Computed values

ordered Hf$_{0.5}$Ti$_{0.5}$Te$_{2}$, two-dimensional structure
functional: DFT-r2SCAN
remark: doubtful
work function: 4.91 eV

NaO [Immm, orthorhombic]
functional: DFT-r2SCAN
electron effective mass: 0.76 electron masses

Al$_{5}$Ga$_{2}$N$_{7}$ [R3m, rhombohedral]
functional: DFT-PBEsol
volume: 10.7 Å³ per atom

MgO
functional: DFT-r2SCAN
static dielectric constant: 9.7
expt.: static permittivity 9.64 (295 K, from infrared oscillator fit, infrared reflectivity fit)